First-principles data

| Compound | Space group | Theory | Average distance from the Ru site to its 10 nearest neighbors [Å] |
|---|---|---|---|
| Ru2Pt2GeSi3 | Pm | PBE | 2.673 |
| Ru2GeSi | P21/m | PBEsol | 2.666 |
| IrRu3Si4 | Pm | PBEsol | 2.637 |
| RuNi3GeSi3 | Pm | PBEsol | 2.571 |
| CoRuNi2Ge4 | Pm | PBEsol | 2.620 |